Computed values

Formula  Symmetry  Case  experiment  Method  Remark  Result
Ca2ZnO3  Immm  -  -  r2SCAN+D3(BJ)  -  lowest optical phonon at the zone centre (negative if imaginary) -117.3 cm⁻¹; mean electronic relative permittivity 3.958; long-wavelength refractive index (mean over directions) 1.990
ZrRuCoMg  F-43m  -  -  hybrid DFT (HSE06)  doubtful: a missing or small moment may come from starting with too little spin, or none  lowest optical phonon at the zone centre (negative if imaginary) 194.3 cm⁻¹
La2MnAlO6  R-3  -  -  MACE-MPA-0 (machine-learned potential)  -  lowest optical phonon at the zone centre (negative if imaginary) -176.4 cm⁻¹
WAs4  C2/c  -  -  SevenNet-0 (machine-learned potential)  doubtful: it relaxed to a cell whose proportions differ from the given one's by over 8%  lowest optical phonon at the zone centre (negative if imaginary) 40.32 cm⁻¹
LaRuGeSi  P21/m  -  -  hybrid DFT (HSE06)  -  lowest optical phonon at the zone centre (negative if imaginary) 78.28 cm⁻¹
C24H12B2N4S4  P-1  -  -  r2SCAN+D3(BJ)  -  lowest optical phonon at the zone centre (negative if imaginary) 34.62 cm⁻¹
Sn2Cd3SeTe4  Cm  -  -  PET-MAD-S 1.6 (machine-learned potential)  -  lowest optical phonon at the zone centre (negative if imaginary) 22.58 cm⁻¹
Co2NiAl  P4/mmm  -  -  DFT (r2SCAN)  -  lowest optical phonon at the zone centre (negative if imaginary) 182.7 cm⁻¹
Zr2Co3NiSi4  P-4m2  -  -  DFT-PBEsol  -  lowest optical phonon at the zone centre (negative if imaginary) 121.9 cm⁻¹
alpha-niobium dioxide  -  -  -  DFT-PBEsol  -  lowest optical phonon at the zone centre (negative if imaginary) 66.02 cm⁻¹
LiRuPb2O6  R3  -  -  MACE-MPA-0 (machine-learned potential)  doubtful: it relaxed to a cell whose proportions differ from the given one's by over 8%  lowest optical phonon at the zone centre (negative if imaginary) 68.37 cm⁻¹
α-lithium nitride  -  +1.2% equibiaxial strain in (0001)  unstrained Li3N (P6/mmm): refractive index = 2.12 (at 589 nm, only one index listed)  DFT-PBEsol  doubtful  lowest optical phonon at the zone centre (negative if imaginary) -75.51 cm⁻¹; mean electronic relative permittivity 5.981; long-wavelength refractive index (mean over directions) 2.446
Nb5CrMn6  Immm  -  -  MACE-MPA-0 (machine-learned potential)  -  lowest optical phonon at the zone centre (negative if imaginary) 102.9 cm⁻¹
TaCu2Al  P4/mmm  -  -  PET-OMat-S (machine-learned potential)  -  lowest optical phonon at the zone centre (negative if imaginary) 132.2 cm⁻¹
SnPtS4  P2/m  -  -  rVV10  -  lowest optical phonon at the zone centre (negative if imaginary) 97.48 cm⁻¹
SrRhO6Cl  P312  -  -  SevenNet-0+D3(BJ) (machine-learned potential)  -  lowest optical phonon at the zone centre (negative if imaginary) -155.9 cm⁻¹
Pt5Ag3  R-3m  -  -  EAM (force field)  -  lowest optical phonon at the zone centre (negative if imaginary) 67.84 cm⁻¹
Na2CdSiSe4  I-42m  -  -  DFT-PBEsol  -  lowest optical phonon at the zone centre (negative if imaginary) 39.96 cm⁻¹; mean electronic relative permittivity 5.169; long-wavelength refractive index (mean over directions) 2.274
BaCdBiCl  P4/nmm  -  -  DFT-PBEsol  -  lowest optical phonon at the zone centre (negative if imaginary) 23.58 cm⁻¹
SrPt2SiGe  I4mm  -  -  hybrid DFT (HSE06)  -  lowest optical phonon at the zone centre (negative if imaginary) 48.85 cm⁻¹
Zr5Se4  I4/m  -  -  MACE-MPA-0 (machine-learned potential)  -  lowest optical phonon at the zone centre (negative if imaginary) 83.37 cm⁻¹
BeSnPBi  Cc  -  -  DFT-PBEsol  -  lowest optical phonon at the zone centre (negative if imaginary) 51.12 cm⁻¹
Cs6TaNbS8  P-43m  -  -  DFT-PBEsol  -  lowest optical phonon at the zone centre (negative if imaginary) -31.08 cm⁻¹; onset of strong absorption (10 per μm) 2.886 eV; reflectance at 589 nm 16.69 %; refractive index at 589 nm 2.381; extinction coefficient at 589 nm 0.000; refractive index at 193 nm 2.107
MgZrPd  P-62m  -  -  DFT-PBEsol  -  lowest optical phonon at the zone centre (negative if imaginary) 92.16 cm⁻¹
SrCaP4  C2  -  -  hybrid DFT (HSE06)  -  lowest optical phonon at the zone centre (negative if imaginary) 59.90 cm⁻¹
Na2PbF2I4  I4/mmm  -  -  SevenNet-l3i5 (machine-learned potential)  -  lowest optical phonon at the zone centre (negative if imaginary) -66.79 cm⁻¹
La2InGaC2O2  P3m1  -  -  SevenNet-0+D3(BJ) (machine-learned potential)  -  lowest optical phonon at the zone centre (negative if imaginary) 54.89 cm⁻¹
Ti2NbHfSi4  Pmmm  -  -  MACE-MPA-0 (machine-learned potential)  -  lowest optical phonon at the zone centre (negative if imaginary) -93.97 cm⁻¹
CaSeF  C2/m  -  -  DFT (r2SCAN)  -  lowest optical phonon at the zone centre (negative if imaginary) -40.95 cm⁻¹; mean electronic relative permittivity 3.631; long-wavelength refractive index (mean over directions) 1.905
SnSi6C3Ge4  Cm  -  -  PET-OMat-S (machine-learned potential)  -  lowest optical phonon at the zone centre (negative if imaginary) 45.57 cm⁻¹
Ag2Zn5Al  Pbam  -  -  SevenNet-0 (machine-learned potential)  -  lowest optical phonon at the zone centre (negative if imaginary) 25.21 cm⁻¹
Cs3NaPd2H4  Amm2  -  -  DFT-PBEsol  -  lowest optical phonon at the zone centre (negative if imaginary) -107.6 cm⁻¹